DFT results

| Compound | Space group | System | Functional | Result |
|---|---|---|---|---|
| Ti8C3N2 | C2/m | neutral C vacancy (site 1 of 2), 26-atom cell | LDA | DOS near EF (about ±0.4 eV) 0.616 states/eV per atom |
| BeCdSe2 | I-42d | (110) surface, 8.0 Å film | HSE06 | computed smallest direct gap 3.165 eV |